With DFT (r2SCAN), we obtain for the (110) surface of DyPd2Sn [Fm-3m] (ending in DyPd2Sn over DyPd2Sn) a surface energy of 1.1 J/m². With DFT (r2SCAN), we obtain for the (100) face of SrBe13 intermetallic [Fm-3c] (outermost layer Sr, subsurface 2 Be) a work function of 1.9 eV.